Computed values

According to PET-OMAD-S+D3(BJ) (machine-learned potential), tetragonal CuInS4Si [I-4] has an elastic tensor component C44 of 38.20 GPa, a polycrystalline Poisson's ratio ν (Hill average) of 0.299, a polycrystalline longitudinal elastic wave velocity vl of 4.443 km/s, a polycrystalline transverse sound velocity of 2.377 km/s and a Debye temperature from elastic constants of 290.2 K. At the DFT-PBEsol level, In5Ga2N7 [I-4m2] shows an elastic tensor component C44 of 90.06 GPa, a polycrystalline Poisson's ratio ν (Hill average) of 0.314, a Vickers hardness predicted by an empirical model of 9.467 GPa, a polycrystalline longitudinal elastic wave velocity vl of 5.842 km/s, a polycrystalline transverse sound velocity of 3.043 km/s and a Debye temperature from elastic constants of 418.5 K. At the PET-OMat-S (machine-learned potential) level, tetragonal CaFeGe2Ru [I-4m2] shows an elastic tensor component C44 of 51.90 GPa, a polycrystalline Poisson's ratio ν (Hill average) of 0.313, a polycrystalline longitudinal elastic wave velocity vl of 4.793 km/s, a polycrystalline transverse sound velocity of 2.500 km/s and a Debye temperature from elastic constants of 319.6 K. At the PET-OMAD-S (machine-learned potential) level, tetragonal La2ScY [P4/mmm] (remark: doubtful: it relaxed to a cell whose proportions differ from the given one's by over 8%) shows an elastic tensor component C44 of 23.55 GPa, a polycrystalline Poisson's ratio ν (Hill average) of 0.365, a polycrystalline longitudinal elastic wave velocity vl of 2.875 km/s, a polycrystalline transverse sound velocity of 1.327 km/s and a Debye temperature from elastic constants of 142.3 K. At the PET-OMAD-S (machine-learned potential) level, rhombohedral ordered AlP0.6Sb0.4 [R3m] shows an elastic tensor component C44 of 30.31 GPa, a polycrystalline Poisson's ratio ν (Hill average) of 0.293, a Vickers hardness predicted by an empirical model of 4.846 GPa, a polycrystalline longitudinal elastic wave velocity vl of 5.751 km/s, a polycrystalline transverse sound velocity of 3.110 km/s and a Debye temperature from elastic constants of 360.3 K. According to PET-OMat-S (machine-learned potential), tetragonal MgRu2Ti [P4/mmm] has an elastic tensor component C44 of 69.67 GPa, a polycrystalline Poisson's ratio ν (Hill average) of 0.289, a polycrystalline longitudinal elastic wave velocity vl of 5.592 km/s, a polycrystalline transverse sound velocity of 3.045 km/s and a Debye temperature from elastic constants of 410.1 K. According to SevenNet-0 (machine-learned potential), tetragonal ordered Mg0.8Zn0.2S [I-4m2] has an elastic tensor component C44 of 32.80 GPa, a polycrystalline Poisson's ratio ν (Hill average) of 0.316, a polycrystalline longitudinal elastic wave velocity vl of 6.080 km/s, a polycrystalline transverse sound velocity of 3.152 km/s and a Debye temperature from elastic constants of 371.9 K. At the DFT-PBEsol level, tetragonal ordered InP0.5As0.5 [P-4m2] shows an elastic tensor component C44 of 38.14 GPa, a polycrystalline Poisson's ratio ν (Hill average) of 0.295, a Vickers hardness predicted by an empirical model of 4.320 GPa, a polycrystalline longitudinal elastic wave velocity vl of 4.352 km/s, a polycrystalline transverse sound velocity of 2.345 km/s and a Debye temperature from elastic constants of 260.5 K. According to SevenNet-l3i5 (machine-learned potential), rhombohedral F6RhSr [R-3] has an elastic tensor component C44 of 21.85 GPa, a polycrystalline Poisson's ratio ν (Hill average) of 0.197, a polycrystalline longitudinal elastic wave velocity vl of 2.804 km/s, a polycrystalline transverse sound velocity of 1.722 km/s and a Debye temperature from elastic constants of 221.2 K. At the MACE-MPA-0 (machine-learned potential) level, SrAu2AgZn2 [P-3m1] shows an elastic tensor component C44 of 21.06 GPa, a polycrystalline Poisson's ratio ν (Hill average) of 0.325, a polycrystalline longitudinal elastic wave velocity vl of 3.064 km/s, a polycrystalline transverse sound velocity of 1.560 km/s and a Debye temperature from elastic constants of 187.6 K. According to PET-OMat-S (machine-learned potential), rhombohedral CdCo3O4 [R3m] (remark: not the ground state) has an elastic tensor component C44 of 19.53 GPa, a polycrystalline Poisson's ratio ν (Hill average) of 0.400, a polycrystalline longitudinal elastic wave velocity vl of 5.157 km/s, a polycrystalline transverse sound velocity of 2.108 km/s and a Debye temperature from elastic constants of 299.5 K. At the PET-OMat-S (machine-learned potential) level, MgHfZrAg [P4mm] shows an elastic tensor component C44 of 50.87 GPa, a polycrystalline Poisson's ratio ν (Hill average) of 0.280, a polycrystalline longitudinal elastic wave velocity vl of 3.954 km/s, a polycrystalline transverse sound velocity of 2.185 km/s and a Debye temperature from elastic constants of 261.8 K. According to PET-OMat-S (machine-learned potential), hexagonal BaLaZn4 [P6/mmm] has an elastic tensor component C44 of 6.01 GPa, a polycrystalline Poisson's ratio ν (Hill average) of 0.348, a polycrystalline longitudinal elastic wave velocity vl of 2.951 km/s, a polycrystalline transverse sound velocity of 1.426 km/s and a Debye temperature from elastic constants of 161.1 K. At the PET-OMat-S (machine-learned potential) level, tetragonal CuInSn [P4/nmm] shows an elastic tensor component C44 of 15.01 GPa, a polycrystalline Poisson's ratio ν (Hill average) of 0.346, a polycrystalline longitudinal elastic wave velocity vl of 3.334 km/s, a polycrystalline transverse sound velocity of 1.617 km/s and a Debye temperature from elastic constants of 192.5 K. At the EAM (force field) level, hexagonal Ag2Ti [P6/mmm] shows an elastic tensor component C44 of 16.19 GPa, a polycrystalline Poisson's ratio ν (Hill average) of 0.376, a polycrystalline longitudinal elastic wave velocity vl of 4.388 km/s, a polycrystalline transverse sound velocity of 1.957 km/s and a Debye temperature from elastic constants of 251.9 K. According to DFT-PBEsol, tetragonal ordered Zn0.2Hg0.8Se [I-4m2] has an elastic tensor component C44 of 24.13 GPa, a polycrystalline Poisson's ratio ν (Hill average) of 0.364, a polycrystalline longitudinal elastic wave velocity vl of 3.140 km/s, a polycrystalline transverse sound velocity of 1.453 km/s and a Debye temperature from elastic constants of 161.6 K.